Calculated properties

formula & case & method & remark & result \\
\hline
SiH(SiH$_{3}$)$_{2}$-SiH$_{3}$ + HO$_{2}$⁻ (aqueous Si–Si cleavage, O–O bond retained, Si cluster model) & 3 additional explicit H₂O, etchant at 1 mol L⁻¹, associative reaction path & LC-ωPBE-D3(BJ)/SMD//B3LYP-D4 & this method missed its lab check & Gibbs energy barrier at 25 °C (largest rise from the reactants or any minimum reached first) 101.5 kJ/mol; log10 of the Eyring rate per bond in s⁻¹ (25 °C, 1 mol/L of etchant) -5.0 \\
cleavage of the Zn–O bond of the Zn(OH)(H$_{2}$O)$_{2}$–OGa(OH)$_{2}$(H$_{2}$O) cluster by HF in aqueous solution (model of In, Ga, Zn or Sn oxide, e.g. IGZO or ITO) & explicit solvation by 3 further H2O, 1 mol dm⁻³ etchant, mechanism in which the metal first coordinates the new ligand & ωB97M-V/C-PCM//B3LYP-D4 & this method missed its lab check; the metal has fewer neighbors than in many solids, so may react far more easily than its film; the metal may hold too few waters; ωB97M-V's barriers on metals are below measured ones; forms with a further bridge, which can be much lower, were left out & Gibbs energy barrier at 25 °C (largest rise from the reactants or any minimum reached first) 18.9 kJ/mol; log10 of the Eyring rate per bond in s⁻¹ (25 °C, 1 mol/L of etchant) 9.5 \\
aqueous oxidation of the Si-Si bond of SiH3-SiH3 (a cluster model of silicon) by H2O2 with F⁻ & 3 further explicit waters, etchant at 1 mol/L, its parts already together, an alternative to the lowest path found, multistep oxidation & ωB97M-V/C-PCM//B3LYP-D4 & this method missed its lab check & Gibbs energy barrier at 25 °C (largest rise from the reactants or any minimum reached first) 97.2 kJ/mol \\
aqueous cleavage of the Ge-Ge bond of GeH3-GeH3 (a cluster model of germanium) by water & competing direct path, no adduct formed, not the lowest path found, 3 extra explicit waters, pure water & PBE0-D3(BJ)/SMD//B3LYP-D4 & this method missed its lab check; ωB97M-V's barriers for Ge and SiGe are far above those from measured etch rates & Gibbs energy barrier at 25 °C (largest rise from the reactants or any minimum reached first) 163.2 kJ/mol \\
the aqueous cleavage of the Si-N bond of Si(NH2)2F-NHSiH3 (a cluster model of silicon nitride) by HF & 4 further explicit waters, etchant at 1 mol/L, an alternative to the lowest path found, associative path & ωB97M-V/C-PCM//B3LYP-D4 & this method missed its lab check; ωB97M-V's Si-N barriers are far below those from measured etch rates & Gibbs energy barrier at 25 °C (largest rise from the reactants or any minimum reached first) 75.3 kJ/mol \\
the aqueous oxidation of the Si-Si bond of SiH2(OH)-SiH2PH2 (a cluster model of phosphorus-doped silicon) by peracetic acid & 3 further explicit waters, etchant at 1 mol/L, multistep oxidation & PBE0-D3(BJ)/SMD//B3LYP-D4 & this method missed its lab check & Gibbs energy barrier at 25 °C (largest rise from the reactants or any minimum reached first) 73.8 kJ/mol; log10 of the Eyring rate per bond in s⁻¹ (25 °C, 1 mol/L of etchant) -0.1 \\
OH⁻ attack on a GeH(SiH$_{3}$)F-SiH$_{3}$ cluster representing SiGe with Ge–Si bond rupture in aqueous medium & 3 additional explicit H₂O, etchant at 1 mol L⁻¹, associative reaction path & ωB97M-V/C-PCM//B3LYP-D4 & this method missed its lab check; rough, as its top isn't a saddle; a lower path may exist; ωB97M-V's barriers for Ge and SiGe are far above those from measured etch rates & Gibbs energy barrier at 25 °C (largest rise from the reactants or any minimum reached first) 153.2 kJ/mol; log10 of the Eyring rate per bond in s⁻¹ (25 °C, 1 mol/L of etchant) -14.0 \\
the aqueous cleavage of the Si-N bond of Si(NHSiH3)(NH2)2-NH2 (a cluster model of silicon nitride) by HF2⁻ & 3 further explicit waters, etchant at 1 mol/L, an alternative to the lowest path found, associative path & ωB97M-V/SMD//B3LYP-D4 & this method missed its lab check; ωB97M-V's Si-N barriers are far below those from measured etch rates & Gibbs energy barrier at 25 °C (largest rise from the reactants or any minimum reached first) 34.4 kJ/mol \\
aqueous cleavage of the Ga-O bond of Ga(OH)2(H2O)-OZn(OH)(H2O)2 (a cluster model of an oxide of In, Ga, Zn or Sn, such as IGZO or ITO) by OH⁻ & 3 additional explicit water molecules, 1 M etchant, hydrolysis & PBE0-D3(BJ)/SMD//B3LYP-D4 & this method missed its lab check; the metal has fewer neighbors than in many solids, so may react far more easily than its film; the metal may hold too few waters; ωB97M-V's barriers on metals are below measured ones; forms with a further bridge, which can be much lower, were left out & Gibbs energy barrier at 25 °C (largest rise from the reactants or any minimum reached first) 41.6 kJ/mol; log10 of the Eyring rate per bond in s⁻¹ (25 °C, 1 mol/L of etchant) 5.5 \\
NH$_{3}$-induced Ge-Ge bond breaking in Ge(GeH$_{3}$)(OH)$_{2}$-GeH$_{3}$ (a germanium cluster model) in water & 1 M etchant, +3 explicit H2O, direct reaction, no adduct formed & r²SCAN-D4/SMD//B3LYP-D4 & this method missed its lab check; ωB97M-V's barriers for Ge and SiGe are far above those from measured etch rates & Gibbs energy barrier at 25 °C (largest rise from the reactants or any minimum reached first) 117.5 kJ/mol; log10 of the Eyring rate per bond in s⁻¹ (25 °C, 1 mol/L of etchant) -7.8 \\
HF$_{2}$⁻ attack on a GeHF$_{2}$-SiH$_{3}$ cluster representing SiGe with Ge–Si bond rupture in aqueous medium & 3 additional explicit H₂O, etchant at 1 mol L⁻¹, associative reaction path & r²SCAN-D4/SMD//B3LYP-D4 & this method missed its lab check; B3LYP-D4 and ωB97M-V disagree, so the saddle may be misplaced; ωB97M-V's barriers for Ge and SiGe are far above those from measured etch rates & Gibbs energy barrier at 25 °C (largest rise from the reactants or any minimum reached first) 129.7 kJ/mol; log10 of the Eyring rate per bond in s⁻¹ (25 °C, 1 mol/L of etchant) -9.9 \\
aqueous-phase oxidation of SiH$_{2}$(SiH$_{3}$)-SiH$_{3}$ (a model cluster for silicon) by ClO⁻ at the Si-Si bond & microsolvated by 3 additional waters, etchant at 1 mol L⁻¹, alternative to the lowest-energy path found, oxidation in a single step & PBE0-D3(BJ)/SMD//B3LYP-D4 & this method missed its lab check & Gibbs energy barrier at 25 °C (largest rise from the reactants or any minimum reached first) 53.7 kJ/mol \\
the aqueous cleavage of the V-O bond of VO(OH)2-OVO(OH)2 (a cluster model of V2O5) by OH⁻ & 3 further explicit waters, etchant at 1 mol/L, hydrolysis & LC-ωPBE-D3(BJ)/SMD//B3LYP-D4 & this method missed its lab check; the metal has fewer neighbors than in many solids, so may react far more easily than its film; the metal may hold too few waters; ωB97M-V's barriers on metals are below measured ones; forms with a further bridge, which can be much lower, were left out & Gibbs energy barrier at 25 °C (largest rise from the reactants or any minimum reached first) 39.5 kJ/mol; log10 of the Eyring rate per bond in s⁻¹ (25 °C, 1 mol/L of etchant) 5.9 \\
aqueous-phase acidic hydrolysis of the silicon–nitrogen bond by H$_{3}$O⁺ in silicon nitride modeled as the Si(NH$_{2}$)$_{2}$F-NHSiH$_{3}$ cluster & 1 further explicit water, etchant at 1 mol/L, an alternative to the lowest path found, associative path & DLPNO-CCSD(T)/CBS//B3LYP-D4 plus ωB97M-V/SMD solvation & this method missed its lab check; with so few waters the separated reactants lie too high, so the etchant seems too reactive; ωB97M-V's Si-N barriers are far below those from measured etch rates & Gibbs energy barrier at 25 °C (largest rise from the reactants or any minimum reached first) 89.9 kJ/mol \\
the aqueous cleavage of the Si-O bond of Si(CH3)(OH)2-OSi(OH)3 (a cluster model of a low-k organosilicate) by water (helped by H3PO4) & 3 further explicit waters, etchant at 1 mol/L, direct path with no adduct & ωB97M-V/C-PCM//B3LYP-D4 & this method missed its lab check & Gibbs energy barrier at 25 °C (largest rise from the reactants or any minimum reached first) 89.5 kJ/mol; log10 of the Eyring rate per bond in s⁻¹ (25 °C, 1 mol/L of etchant) -2.9 \\
aqueous cleavage of the Si-F bond of Si(OSiH3)2(OH)-F (a cluster model of fluorinated SiO2) by OH⁻ & 3 additional explicit water molecules, 1 M etchant, associative pathway, not the lowest path found & LC-ωPBE-D3(BJ)/SMD//B3LYP-D4 & this method missed its lab check & Gibbs energy barrier at 25 °C (largest rise from the reactants or any minimum reached first) 69.9 kJ/mol \\